Calculated properties

At the r2SCAN+rVV10 level, tetragonal ZnBeSe2 (1 1 0) (I-42d) shows a surface energy of 0.62 J/m².
According to r2SCAN, the (001) surface of Sc2InAl (P4/mmm) has a surface energy of 1.57 J/m².
According to r2SCAN, tetragonal In3GaTe4 (1 1 0) (I-42m) has a surface energy of 0.14 J/m².
At the r2SCAN level, monoclinic Ba3MoO6 (1 1 -3) (P21/c) shows a surface energy of 0.62 J/m².